DFT results

Crystal  Symmetry  Functional  Calculated energy band gap [eV]
YAl$_{2}$N$_{3}$  Pmmm  DFT (LDA)  1.23